Simulation summary

compound; case; functional; remark; Bader effective charge of Hf, positive for electron loss [e]; volume of the Bader basin of Hf [Å3]; Hf magnetic moment [Bohr magnetons]; distance from Hf to its nearest neighbor [angstrom]
Hf substituted at the Ni position in non-crystalline Ni55W45; averaged over sites; r2SCAN; a learned potential made the glass; 1.42; 12.2; 0; 2.43